Calculated properties

formula, system, theory, B-O Wiberg bond order (bond to the leaving group), IAO net charge q(B) of the central atom [e], partial charge on the leaving oxygen from intrinsic atomic orbital analysis [e]
intermediate in the aqueous cleavage of the B-O bond of B(OH)F-OSi(OH)3 (a cluster model of borosilicate glass) by OH⁻ with N(CH3)4⁺, "3 further explicit waters, etchant at 1 mol/L, its parts already together, associative path; at this point: adduct", ωB97M-V/SMD//B3LYP-D4, 0.78, 0.93, -0.91